Calculated properties

the (001) rock-salt lead(II) telluride surface [Fm$\bar{3}$m] (19.3 Å thick layer) was studied in WC, where its E$_{vac}$ − E$_{VBM}$ equals 4.57 eV. As measured, PbTe (Fm-3m) has an ionisation energy of 5 eV (sum of gap and electron affinity).
Within revPBE, the (010) surface of HfZrO4 [Pmmn] (5.4 Å film) is found to have an E$_{vac}$ − E$_{VBM}$ of 4.47 eV.
Within PBEsol, the (100) facet of argutite (germania) (8.9 Å thick layer) is found to have an E$_{vac}$ − E$_{VBM}$ of 8.40 eV.
Within PBEsol+D3(BJ), a sheet of rhombohedral cadmium(II) chloride [R$\bar{3}$m] (2L) is found to have an E$_{vac}$ − E$_{VBM}$ of 7.87 eV.
Within HSE06@PBE, a sheet of hexagonal gallium(II) sulfide [P$\bar{6}$m2] (2L) is found to have an E$_{vac}$ − E$_{VBM}$ of 6.43 eV. Measurements on GaS (P63/mmc) find an ionisation energy of 6.5 eV.
the (100) tetragonal Ga$_{3}$P$_{2}$As surface [I$\bar{4}$m2] (3.9 Å thick layer) was studied in HSE06@PBE, where its E$_{vac}$ − E$_{VBM}$ equals 5.70 eV.
Within PBE, the (001) orthorhombic hafnia surface [Pbca] (10.2 Å thick layer) is found to have an E$_{vac}$ − E$_{VBM}$ of 7.25 eV.
the (100) orthorhombic Ga$_{4}$AlP$_{5}$ surface [Imm2] (3.9 Å thick layer) was studied in revPBE, where its E$_{vac}$ − E$_{VBM}$ equals 5.65 eV.
Within PBEsol, a sheet of Sb$_{2}$SeTe$_{2}$ (remark: doubtful) is found to have an E$_{vac}$ − E$_{VBM}$ of 5.47 eV.
Within HSE06@PBE, the (11$\bar{2}$0) trigonal B$_{2}$NP surface [P3m1] (4.3 Å thick layer) is found to have an E$_{vac}$ − E$_{VBM}$ of 5.91 eV.
Within PBEsol, a sheet of B6C3SeS2 (remark: doubtful) is found to have an E$_{vac}$ − E$_{VBM}$ of 4.80 eV.
Within r2SCAN, Sn replacing Sb ($\mathrm{Sn_{Sb}}$) in a sheet of MnSb$_{2}$F$_{12}$ (25% Sn-doped) (remark: doubtful) is found to have an E$_{vac}$ − E$_{VBM}$ of 9.10 eV.